DFT results

When NiCu3 in Pm-3m is calculated with DFT (r2SCAN), the EFG Vzz (Ni) is 0.00 ×10²¹ V/m², the EFG Vzz (Cu) is 1.54 ×10²¹ V/m², the quadrupole asymmetry parameter for copper is 0.00, the modulus of the copper nuclear quadrupole coupling e²Qq/h is 8.21 MHz and the Cu NQR frequency ν_NQR (highest line) is 4.11 MHz. We ran hybrid DFT (HSE06) on Mg2TaN3 in C2/c and found that its calculated band gap Eg is 2.66 eV.